Simulation summary

- bare W(110) versus amorphous Si3N4 with 4.3 NH2 and 4.3 NH per nm², initial uptake of HfCl4 after the inhibitor bis(dimethylamino)dimethylsilane (100 Pa; a full layer wherever it stays), precursor at 10 Pa: transition-state theory on rev-vdW-DF2//r²SCAN+rVV10 (no better than guessing on published processes) (remark: this method missed its lab check on sticking probabilities; first steps on ideal surfaces, not a film's selectivity; one patch of a glass that a learned potential made; the limits are for a further step that takes 1 s or no time; the slab has a lower form; this approach missed its lab check on selectivity; uptake on Si3N4 may be too high; uptake on W(110) is rough) lower limit of log10 r_uptake(W(110)) − log10 r_uptake(Si3N4) at 150 °C -8.0, lower limit of log10 r_uptake(W(110)) − log10 r_uptake(Si3N4) at 250 °C -9.9, lower limit of log10 r_uptake(W(110)) − log10 r_uptake(Si3N4) at 350 °C -11.2, upper bound for the uptake rate on W(110) relative to that on Si3N4, as log10, at 150 °C -4.8, upper bound for the uptake rate on W(110) relative to that on Si3N4, as log10, at 250 °C -4.7, upper bound for the uptake rate on W(110) relative to that on Si3N4, as log10, at 350 °C -4.6